DFT results

| formula | case | functional | minimum C–Rh separation [Å] | carbon solute charge by Bader partitioning [e] | grain boundary expansion relative to the clean boundary, measured along the boundary normal [Å] |
|---|---|---|---|---|---|
| C at the Σ7(321)[-111] symmetric tilt GB in fcc Rh | interstitially segregated, 3.7 solute atoms per square nanometre | r²SCAN | 1.96 | -0.52 | 0.25 |